First-principles data

Within GGA-PBEsol, the (11-20) surface of Co2PdNi (R-3m) (6.4 Å film) is found to have a mean nearest-neighbour distance of 2.384 Å, a film thickness measured between the outermost atomic centers of 5.554 Å and a shortest interatomic distance of 2.289 Å.
A two-dimensional (2D) nanosheet of cadmium chloride CdCl2 (R-3m, no. 166) (2 layers) was studied in r²SCAN+D3(BJ), where its mean nearest-neighbour distance equals 2.640 Å, its geometric thickness (center to center of the outermost atoms) equals 8.755 Å and its average layer spacing d_avg equals 5.875 Å.
Within GGA-PBEsol, the (11-20) facet of magnesium iron oxide MgFeO2 (R-3m, no. 166) (8.9 Å film) is found to have a mean nearest-neighbour distance of 2.025 Å, a film thickness measured between the outermost atomic centers of 7.297 Å and a shortest interatomic distance of 1.986 Å.
Within GGA-PBE, a (110) film of HfCoSi (about 8 Å thick (on the ordered crystal's own axes), with Ni for the outermost Co) is found to have a mean nearest-neighbour distance of 2.394 Å, a geometric thickness (center to center of the outermost atoms) of 6.129 Å and a nearest-neighbour separation between a substitutional atom and the host film of 2.383 Å.
Within GGA-PBEsol, the (11-20) facet of C1 Ge1 Si2 (P3m1, no. 156) (6.9 Å film) is found to have a mean nearest-neighbour distance of 2.049 Å, a film thickness measured between the outermost atomic centers of 6.979 Å and a shortest interatomic distance of 1.780 Å.
Within GGA-PBEsol, the (001) facet of Zr-Ag compound Zr2Ag (I4/mmm, no. 139) (6.0 Å film) is found to have a mean nearest-neighbour distance of 2.937 Å, a film thickness measured between the outermost atomic centers of 3.715 Å and a shortest interatomic distance of 2.937 Å.
Within GGA-PBE, the (10-10) facet of Pd-Ni compound PdNi2 (P-3m1, no. 164) (11.4 Å film) is found to have a mean nearest-neighbour distance of 2.464 Å, a film thickness measured between the outermost atomic centers of 9.676 Å and a shortest interatomic distance of 2.397 Å.
The (11-20) facet of Al-Ni compound Al2Ni (P-3m1, no. 164) (8.3 Å film) was studied in GGA-PBEsol, where its mean nearest-neighbour distance equals 2.396 Å, its film thickness measured between the outermost atomic centers equals 7.099 Å and its shortest interatomic distance equals 2.316 Å.
Within r²SCAN, the (11-20) facet of lead magnesium selenide PbMgSe2 (R-3m, no. 166) (8.1 Å film) is found to have a mean nearest-neighbour distance of 2.637 Å, a film thickness measured between the outermost atomic centers of 6.838 Å and a shortest interatomic distance of 2.551 Å.
The (010) facet of C3 Si5 (Cm, no. 8) (6.4 Å film) was studied in GGA-PBEsol, where its mean nearest-neighbour distance equals 1.794 Å, its film thickness measured between the outermost atomic centers equals 6.356 Å and its shortest interatomic distance equals 1.411 Å.
The (110) facet of L10 CuNi (12.2 Å film) was studied in GGA-PBEsol, where its mean nearest-neighbour distance equals 2.442 Å, its film thickness measured between the outermost atomic centers equals 10.46 Å and its shortest interatomic distance equals 2.403 Å.
Within PBE+D3(BJ), a two-dimensional (2D) nanosheet of ordered ZrSnS2.5Se1.5 (Pm, no. 6) (2 layers) is found to have a mean nearest-neighbour distance of 2.560 Å, a geometric thickness (center to center of the outermost atoms) of 9.076 Å and an average layer spacing d_avg of 5.908 Å.
The (11-20) facet of Co-Pd compound CoPd (P-6m2, no. 187) (5.3 Å film) was studied in GGA-PBEsol, where its mean nearest-neighbour distance equals 2.397 Å, its film thickness measured between the outermost atomic centers equals 4.106 Å and its shortest interatomic distance equals 2.294 Å.
The (100) facet of rutile SnO2 (P4_2/mnm, no. 136) (9.5 Å film) was studied in GGA-PBEsol, where its mean nearest-neighbour distance equals 2.039 Å, its film thickness measured between the outermost atomic centers equals 9.305 Å and its shortest interatomic distance equals 2.013 Å.
Within GGA-PBE, the (010) surface of W3MoSi8 (Immm) (7.9 Å film) is found to have a mean nearest-neighbour distance of 2.550 Å, a film thickness measured between the outermost atomic centers of 6.363 Å and a shortest interatomic distance of 2.534 Å.
The (111) facet of AuCu3-type YIn3 (7.9 Å film) was studied in GGA-PBEsol, where its mean nearest-neighbour distance equals 3.153 Å, its film thickness measured between the outermost atomic centers equals 5.521 Å and its shortest interatomic distance equals 3.141 Å.
The (100) facet of ordered Ge0.5Si0.5O2 (P2_1, no. 4) (8.8 Å film) was studied in GGA-PBE, where its mean nearest-neighbour distance equals 1.637 Å, its film thickness measured between the outermost atomic centers equals 6.989 Å and its shortest interatomic distance equals 1.577 Å.
A (100)-cut slab of ordered RuGe0.5Si0.5 (about 10 Å thick, with Pb for the outermost Ge) was studied in GGA-PBE, where its mean nearest-neighbour distance equals 2.463 Å, its geometric thickness (center to center of the outermost atoms) equals 9.373 Å and its nearest-neighbour separation between a substitutional atom and the host film equals 2.806 Å.
The (010) facet of ordered Zr0.5Ti0.5WN (Amm2, no. 38) (14.1 Å film) was studied in GGA-PBE (remark: doubtful: the cells may differ in a second way, such as a distortion that only some of them made, so their differences needn't come from the stated change), where its mean nearest-neighbour distance equals 2.091 Å, its film thickness measured between the outermost atomic centers equals 12.92 Å and its shortest interatomic distance equals 2.003 Å.
Within GGA-PBEsol, the (010) surface of Zr3CN2 (Immm) (4.6 Å film) is found to have a mean nearest-neighbour distance of 2.206 Å, a film thickness measured between the outermost atomic centers of 2.366 Å and a shortest interatomic distance of 2.196 Å.
A two-dimensional (2D) nanosheet of Hf1 Pt1 Se2 Te2 (Pm, no. 6) (2 layers) was studied in PBE+D3(BJ), where its mean nearest-neighbour distance equals 2.625 Å, its geometric thickness (center to center of the outermost atoms) equals 9.934 Å and its average layer spacing d_avg equals 6.272 Å.
Within GGA-PBEsol, the (100) surface of In2GaAs3 (I-4m2) (6.3 Å film) is found to have a mean nearest-neighbour distance of 2.552 Å, a film thickness measured between the outermost atomic centers of 4.820 Å and a shortest interatomic distance of 2.457 Å.
The (001) facet of Au-Ga compound AuGa (Pnma, no. 62) (6.3 Å film) was studied in r²SCAN, where its mean nearest-neighbour distance equals 2.582 Å, its film thickness measured between the outermost atomic centers equals 5.043 Å and its shortest interatomic distance equals 2.576 Å.
Within GGA-PBEsol, the (001) surface of orthorhombic NiGe (Pnma) (8.6 Å film) is found to have a mean nearest-neighbour distance of 2.332 Å, a film thickness measured between the outermost atomic centers of 7.483 Å and a shortest interatomic distance of 2.321 Å.